* orthorhombic Ru2Si (space group Pnma, #62), Si(Ru) defect, Wyckoff multiplicity 4, site symmetry .m., lowest-energy configuration found: RPBE + dilute-defect thermodynamics (remark: not checked against measurements) apparent activation energy of defect formation at 300 °C in the perfectly stoichiometric compound 1.00 eV, E_f^eff (300 °C, 0.2 at.% excess Ru) 2.00 eV, E_f^eff (300 °C, 0.2 at.% excess Si) -0.01 eV
* the reaction BBB* → B2* + B* on Si-terminated C54-TiSi2(111): r²SCAN+rVV10//rev-vdW-DF2 (remark: not checked against measurements; the surface itself rearranges) Δ_rE for separately adsorbed species -0.23 eV
* gaseous CHCCHCCHCHO, partial pressure 10 Pa in 100 Pa of N2: unimolecular rate theory on ωB97M(2)//PBE0-D3(BJ) (remark: the same calculation in ωB97M-V missed its lab check on main-group rates; faster routes may be missing) log₁₀ k_uni,tot (s⁻¹), upper bound for one-step decomposition at T = 100 °C -22.3, log₁₀ k_uni,tot (s⁻¹), upper bound for one-step decomposition at T = 200 °C -13.6, log₁₀ k_uni,tot (s⁻¹), upper bound for one-step decomposition at T = 300 °C -7.8, log₁₀ k_uni,tot (s⁻¹), upper bound for one-step decomposition at T = 400 °C -3.9, temperature giving an upper bound of 0.01 s⁻¹ on the total first-order rate constant for one-step unimolecular decomposition 465 °C
* Mg-Nb co-doped h-BN-like GaN (33.3% Mg, 16.7% Nb of cation sites), constrained to be planar, unstressed, disorder represented by a single Ga24Mg16Nb8N48 quasirandom cell: r²SCAN+rVV10 (remark: not checked against measurements) energy referenced to the wurtzite polymorph 115.2 meV per formula unit
* OH-terminated amorphous Al2O3 (7.2 OH nm⁻²), reaction O-H* + SiMe2(tBu)(NMe2) → O-SiMe2(tBu)* + HNMe2 (SiMe2(tBu)(NMe2) = (tert-butyl)(dimethylamino)dimethylsilane), cell footprint 1.11 nm²: r²SCAN+rVV10 (remark: one patch of a glass that a learned potential made; the saddle may be that of another motion; the slab has a lower form) q_Bader of the reacting O atom at the transition state -1.69 e, q_Bader of the reacting H atom at the transition state 0.43 e, q_Bader of the reacting Si atom at the transition state 2.91 e, q_Bader of the reacting N atom at the transition state -1.19 e
* amorphous InGaZnO4 with 6.9 OH per nm², reaction HfCl4 → HfCl3* + Cl* at a full inhibitor layer of butanethiol (bound by BuSH + OH* → C4H9S* + H2O; 5.2 per nm²), less one molecule per cell,, 1.16 nm² cell: r²SCAN+rVV10 (remark: not checked against measurements; one patch of a glass that a learned potential made; the slab has a lower form) reaction energy from the separated reactants to the adsorbed products -2.03 eV
* 4H-SiC (space group P63mc), S on C's site next to interstitial O, 4H polytype, charge 0, Cs symmetry, local vibrational mode: the 2nd highest of 2, in a phonon gap: PBEsol at r²SCAN's lattice (remark: its lab check passed, but had no case like this; the structure may be metastable in r2SCAN) harmonic vibrational wavenumber 687 1/cm
* OH-terminated amorphous TiO2 (4.1 OH nm⁻²), reaction O-[C4H12NSi]* + Ru(EtCp)2 → O-Ru(EtCp)* + [C4H12NSi]EtCp* (Ru(EtCp)2 = bis(ethylcyclopentadienyl)ruthenium) at a full inhibitor layer of bis(dimethylamino)dimethylsilane (bound by SiMe2(NMe2)2 + H* → SiC4H12N* + C2H7N; 2.0 per nm²), lateral cell area 1.46 nm², under 10 Pa of gas: transition-state theory on optB88-vdW//r²SCAN+rVV10 (remark: not checked against measurements; one patch of a glass that a learned potential made; with estimated vibrations) log10 k_fwd (k_fwd in s⁻¹, adsorbed reactant) at 250 °C -18.6
* pristine molybdenum (110) substrate, surface Mo atom (bonded to H and 10 Mo, and to C of the adsorbate; level with the adsorbate-free surface's top heavy atom) beside reacted thiophene (rearranged), adsorbed at an areal density of 0.89/nm²: r²SCAN on r²SCAN+rVV10 geometries (remark: other products may be lower) ground-state q_Bader(Mo) 0.16 e, Bader charge on core-ionised Mo, counting the hole's positive charge -0.28 e
* reaction Ru(chd)(CO)2* → Ru(CO)2* + chd* on Ru/Si-terminated CsCl-type RuSi(110), chd: 1,3-cyclohexadiene: rev-vdW-DF2 (remark: this method puts whole depositions too far uphill) Δ_rE for separately adsorbed species 0.15 eV
* fluorinated monoclinic HfO2(001), with 7.6 bridging F per nm², recoil ejection of F from the surface, PKA: outermost F with 2 F–Hf bonds to the surface, E_PKA = 8.735 eV, direction: outward normal, cell: 1.06 nm², temperature: 0 K, one trajectory: r²SCAN molecular dynamics (remark: the fragment may still share charge with the slab where its flight was stopped) local magnetic moment in the atomic spheres of the F at 5.84 fs 0.00 Bohr magnetons, local magnetic moment in the atomic spheres of the F at 12.28 fs 0.00 Bohr magnetons, local magnetic moment in the atomic spheres of the F at 18.36 fs 0.00 Bohr magnetons, local magnetic moment in the atomic spheres of the F at 26.66 fs 0.00 Bohr magnetons, local magnetic moment in the atomic spheres of the F at 36.08 fs 0.00 Bohr magnetons, local magnetic moment in the atomic spheres of the F at 44.72 fs 0.29 Bohr magnetons
* diamond cubic silicon (space group Fd-3m, #227), C(i)-Sn(Si) associate, charge +1, spin 1/2, about Cs symmetry, nucleus: Si with 4 Si at 2.31 to 2.36 Å, 3.39 Å from the atom with the most spin, mean of 2 alike: DD-PBE0 on HSE06 geometries (remark: sensitive to the k-mesh; rough, as it's sensitive to the k-mesh; the isotropic part lacks core polarization) ²⁹Si isotropic hf coupling (A_xx + A_yy + A_zz)/3 -37.3 MHz, silicon-29 dipolar hyperfine coupling constant (A∥ − A_iso)/2 -4.82 MHz
* Li–Ni pair (neutral atoms, isolated), collision treated classically, repulsive wall only, lowest state found, as a function of relative translational energy: scalar-relativistic CCSD(T) (remark: not checked against measurements; less sure, as one determinant describes the pair poorly) momentum-transfer cross section at 100 eV 1.42 Å², momentum-transfer cross section at 300 eV 0.729 Å², momentum-transfer cross section at 1000 eV 0.300 Å², momentum-transfer cross section at 3000 eV 0.116 Å²
* dried amorphous SiO2, with strained, exposed Si and 1.4 free OH per nm², Si atom (in H6NSi2; bonded to 3 H and N; one of 2 alike) of reacted trisilylamine (split into H6NSi2 (on Si) and SiH3 (on O)), coverage 0.69 per nm²: PBEsol ΔSCF on r²SCAN+rVV10 geometries (remark: its lab check passed, but had no case like this; one small patch, and a learned potential made the glass; the surface is metastable, as it has a lower form; other products may be lower) binding energy E_b of the silicon 2p3/2 level with respect to the vacuum level of the surface without adsorbates (calibrated to one measured line) 106.84 eV, E_B(Si 2p3/2) − E_B(substrate Si 2p3/2) -1.73 eV
* clean (0001) surface of ruthenium, reaction Hf(NO3)4 → HfN4O12* (with its ring open) at a full inhibitor layer of butanethiol (bound by BuSH → C4H9S* + ½ H2; 5.7 per nm²), cell footprint 1.57 nm²: rev-vdW-DF2//r²SCAN+rVV10 (remark: not checked against measurements; an unconfirmed saddle; the adsorbed precursor is ionized, so this holds only at about one per cell; the inhibitors move aside, over an unknown barrier) energy barrier with respect to the adsorbed state 3.07 eV
* bare W(110), AlCl3 adsorbed on a full inhibitor layer of butanethiol (bound by BuSH → C4H9* + S* + ½ H2; 2.7 per nm²), less one molecule per cell,, 1.48 nm² cell, gas at 10 Pa: transition-state theory on optB88-vdW//r²SCAN+rVV10 (remark: not checked against measurements; with estimated vibrations) log10 of the fractional coverage of physisorbed or chemisorbed intact molecules in equilibrium with the gas at 250 °C, not counting reactions 0.0